Simulation summary

## Ga$_{6}$Pt$_{3}$NiLa (P-6m2)
r²SCAN results
compression modulus: 139 GPa

## CrLa$_{3}$O (Pm-3m)
r²SCAN results
compression modulus: 60 GPa

## In$_{2}$AgAu$_{6}$ (P4$_{2}$/mnm)
PET-OMAD-S (machine-learned potential) results
compression modulus: 124 GPa

## AlMoN$_{2}$ (P3m1)
GGA-PBEsol results
compression modulus: 226 GPa

## Sr$_{2}$BaTeS$_{2}$ (Cc)
MACE-MPA-0 (machine-learned potential) results
compression modulus: 38 GPa

## PdSn2 (Fm-3m)
GGA-PBEsol results
compression modulus: 90 GPa

## CoFe$_{7}$ (P-6m2)
r²SCAN results
compression modulus: 319 GPa

## V6CrMo3Al2 (I4mm)
GGA-PBEsol results
compression modulus: 197 GPa